Computed values

formula & space group & system & method & result \\
\hline
Mg4Se3O & Pm-3m, no. 221 & - & r2SCAN meta-GGA & onset of strong absorption (10 per μm) 3.872 eV; reflectance at 589 nm 17.96 %; refractive index at 589 nm 2.471; extinction coefficient at 589 nm 0.015; refractive index at 193 nm 3.108; extinction coefficient at 193 nm 1.976 \\
Ba2SrAg & Pnma, no. 62 & (0 1 0) slab, 5.5 Å film & HSE06 hybrid DFT & calculated band gap 0.00 eV \\